According to PBEsol ΔSCF on r2SCAN+rVV10 geometries, a surface F atom (bonded to Zn, and to Hf of the adsorbate; 0.3 Å below the adsorbate-free surface's top heavy atom) beside intact adsorbed HfCl4 on fluorinated wurtzite ZnO(10-10), with 11.9 F per nm² (coverage 0.75 per nm²) (remark: its lab check passed, but had no case like this; the surface is metastable, as it has a lower form; at best metastable, as a reacted form is lower; a bond of the surface opens) has a core-level F 1s binding energy (from the vacuum level of the adsorbate-free surface, calibrated to one measured line) of 691.87 eV.
According to rev-vdW-DF2, Ru/Si-terminated CsCl-type RuSi(110) precovered with 12.3 O per nm², with SiH₃SiHSiH₃ adsorbed (0.97 nm² cell) (remark: the surface itself rearranges; the layer rearranges into a lower form than its reference; the search may have missed a lower arrangement of the layer; may include a further rebuilding of the surface) has a net Bader charge on the adsorbate of 0.20 e, a work function change on adsorption of -0.31 eV and a highest harmonic wavenumber of the adsorbate of 2188 cm-1.
At the RPBE//r2SCAN+rVV10 level, the etch reaction W(s) + 2 CO(g) → W(CO)2(g) of solid tungsten (Im-3m) (remark: not checked against measurements) shows an overall reaction energy per atom removed of 3.88 eV.
According to r2SCAN+rVV10, the band of the C-H stretch of CH bonded to two C (5 modes per cell) at the reacting site after the step Si-H* + SiPh(OMe)3 → Si-SiPh(OMe)2* + MeOH on Si(100)-(2×1), with one H on each dimer atom (1.2 nm² cell) (remark: the product may have lower forms) has a harmonic wavenumber of the band's lowest mode of 3130 cm-1, a harmonic wavenumber of the band's highest mode of 3172 cm-1, a harmonic wavenumber (as seen by a field normal to the surface) of 3170 cm-1 and a harmonic wavenumber (as seen by a field parallel to the surface) of 3163 cm-1.
At the rev-vdW-DF2 level, RhCl(PF₃)₂* dissociation to Rh(PF₃)₂* + Cl* on Cl/Rh(211) with an initial coverage of 5.6 Cl atoms/nm² (1.78 nm² cell) (remark: this method missed its lab check on clean surfaces' barriers; a bond is so stretched that an adsorbate may be little more than its pieces; an adsorbed state may be short-lived; it may split as it lands; the saddle has no imaginary mode on a rigid slab) shows an activation barrier from the adsorbed reactant of 0.30 eV.
At the r2SCAN on HSE06 geometries level, the W_Hf–Va_O complex in monoclinic HfO₂ (charge +1, spin 1/2, on the O site with 4 Hf at a mean 2.20 Å, about C1 symmetry, nucleus: Hf with 7 O at 2.04 to 2.23 Å, 3.38 Å from the atom with the most spin) (remark: hardly checked against measurements for such a metal; the isotropic part lacks core polarization) shows an isotropic ¹⁷⁷Hf hyperfine coupling a of 23.3 MHz and an axial ¹⁷⁷Hf hyperfine coupling b (A∥ = a + 2b) of 0.51 MHz.
At the rev-vdW-DF2 level, an ordered monolayer of the sulfonic acid C12H26O3S (R-SO3H → RSO3* + ½ H2, R = dodecyl) on pristine Al(111) (remark: not checked against measurements; a thicker slab binds a little more weakly; a small difference, which magnifies errors) shows a reaction energy per added molecule (on going from 3.63 to 4.15 per nm², negative if favourable) of -2.8 eV and a reaction energy per added molecule (on going from 4.15 to 4.84 per nm², negative if favourable) of -2.2 eV.
According to rev-vdW-DF2, cyclo[C(CH₃)(SiI)CHCHCHCH]/HfSi(210) (Si termination, b < c < a) (remark: this method missed its lab check; some starts fell apart, so it may be short-lived) has a formation energy (against CH4(g), SiH4(g), HI(g) and H2(g)) of 3.71 eV.